DFT results

At the TASK on r²SCAN+rVV10 geometries level, a short-circuited W(110)/ZrO2(001)/W(110) capacitor with a polar Pca2_1 film (8 cation planes thick, bcc W strained to fit the film, abrupt single-domain model, polarization counted from cubic fluorite, with 1/2 O added for each outermost cation at its top interface, polarized toward the top interface) (remark: the same calculation in HSE06 missed its lab check) shows an electron barrier (interface that the polarization points away from) of 1.83 eV, an electron barrier (interface that the polarization points toward) of 1.55 eV, a hole barrier (interface that the polarization points away from) of 3.30 eV and a hole barrier (interface that the polarization points toward) of 3.58 eV.